{"compound": "GaB2P3", "space_group": "I-4m2", "method": "PBEsol", "K_0 [GPa]": 133}
{"compound": "wurtzite ZnO", "space_group": "P6_3mc, #186", "system": "under 4 GPa pressure", "method": "PET-OMAD-S (machine-learned potential)", "K_0 [GPa]": 160, "measured": "ZnO (hexagonal, P63mc) at ambient pressure: bulk modulus = 143 GPa (293 K, polycrystal average from single-crystal data)"}
{"compound": "GaBP2", "space_group": "P-4m2, #115", "system": "-1% isotropic strain within the (001) plane", "method": "PBEsol", "K_0 [GPa]": 124}
{"compound": "B2AlP2Sb", "space_group": "P3m1", "method": "PET-OMAD-S (machine-learned potential)", "K_0 [GPa]": 105}
{"compound": "NaTl-type LiZn", "space_group": "Fd-3m", "method": "PET-OMAD-S (machine-learned potential)", "K_0 [GPa]": 47}
{"compound": "face-centered cubic Pt", "method": "LDA", "K_0 [GPa]": 308, "measured": "bulk modulus = 276 GPa (fcc, 298 K, annealed)"}
{"compound": "rock-salt ScP", "method": "PBE", "K_0 [GPa]": 98}
{"compound": "VPd2", "space_group": "Immm, #71", "method": "PET-OMAD-S (machine-learned potential)", "K_0 [GPa]": 212}
{"compound": "Sn2SiO4", "space_group": "Fd-3m, #227", "method": "PBEsol", "K_0 [GPa]": 132}
{"compound": "Ag2CuSn", "space_group": "I-4m2, #119", "method": "PET-MAD-S 1.6 (machine-learned potential)", "remark": "doubtful: it relaxed to a cell whose proportions differ from the given one's by over 8%", "K_0 [GPa]": 92}
{"compound": "TaSiC2", "space_group": "P-4m2", "method": "r2SCAN", "K_0 [GPa]": 205}
{"compound": "hcp La", "space_group": "P63/mmc", "method": "PBEsol", "K_0 [GPa]": 27, "measured": "La (dhcp, P63/mmc): bulk modulus = 24.3 GPa"}